{"formula": "AuSi", "sg": "Cmcm", "xc": "r2SCAN", "bulk modulus [GPa]": 65}
{"formula": "Cu4AgSn", "sg": "F-43m", "xc": "r2SCAN", "shear modulus [GPa]": 34, "tensile modulus [GPa]": 94}
{"formula": "zinc sulphide", "sg": "P6222", "case": "temperature: 600, doping: 20", "xc": "r2SCAN", "n-type N_v*K* at 600 K and a carrier density of 10²⁰ cm⁻³": 1.2, "thermoelectric power factor (PF) anisotropy ratio, best/worst axis, with electron doping optimized for the best axis (T = 600 K)": 2.6, "complexity factor N_v*K* at a hole doping level of 10²⁰ cm⁻³ and T = 600 K": 3.0, "p-type PF_best/PF_worst at 600 K and the optimal doping for the best axis": 4.7}
{"formula": "AlPt3Ni12", "sg": "P4/mmm", "xc": "r2SCAN", "E_f [eV atom⁻¹]": -0.16}
{"formula": "CoHf4N2", "sg": "Cmcm", "xc": "r2SCAN", "energy width of the hyperbolic regime [eV]": 0.00, "C*_ab": 2, "CIE 1976 lightness (L*)": 73, "CIE a*": -1, "b* (yellowness/blueness)": 2.1, "plasma energy (minimum over polarisation directions) [eV]": 1.51}
{"formula": "Pd6Ca2As2P3", "sg": "I4/mmm", "xc": "r2SCAN", "r2SCAN electron-phonon resistivity at 300 K in the lowest-resistivity direction, including any SOC correction [μΩ cm]": 37.28}
{"formula": "Cr2Ta2C3", "sg": "R-3m", "xc": "PBEsol", "mean atomic volume [Å³ per atom]": 10.6}
{"formula": "Si2BP", "sg": "I-42d", "xc": "r2SCAN with the gap of HSE06, with independent particles", "film extinction coefficient at 193 nm": 3.30, "n_film(193 nm)": 2.11}
{"formula": "Sr3Ga2O6", "sg": "R-3", "xc": "r2SCAN", "magnetization M [μB per atom]": 0.00}
{"formula": "YCuTe2", "sg": "P2/m", "xc": "HSE06 with independent particles", "electronic contribution to the relative permittivity from HSE06 bands at the independent-particle level": 9.43, "α_HSE06(248 nm) [per μm]": 92.50}
{"formula": "Ta2Be", "sg": "I4/mcm", "xc": "r2SCAN", "shear modulus [GPa]": 129, "tensile modulus [GPa]": 317}
{"formula": "TlAs", "sg": "C2/m", "case": "(100) surface", "xc": "r2SCAN", "surface energy per unit area [J m⁻²]": 0.11}
{"formula": "Mg5Ta3N8", "sg": "R-3m", "xc": "r2SCAN, intrinsic part, bands filled at 300 K", "r²SCAN intrinsic SHC for a spin current polarized along its flow direction [ħ/e S/cm]": 14, "spin Hall conductivity σ_SH from the r2SCAN meta-GGA [ħ/e S/cm]": 3}
{"formula": "beta-Gd2B4O9", "xc": "HSE06", "calculated bandgap [eV]": 7.21}
{"formula": "Ti3C2N", "sg": "P-3m1", "case": "spin-orbit: if heavy", "xc": "anisotropic Eliashberg theory in r2SCAN", "T_c (anisotropic Eliashberg, r2SCAN, any SOC correction included) [K]": 0.0}
{"formula": "Zr5Si2Bi", "sg": "I4/mcm", "xc": "r2SCAN", "ρ_0λ [10⁻¹⁶ Ω m²]": 22.0, "ρλ along the best axis [10⁻¹⁶ Ω m²]": 17.4, "ρ × λ (worst-case axis) [10⁻¹⁶ Ω m²]": 25.4, "spin polarization of the current (negative for minority spin) [%]": 0.00}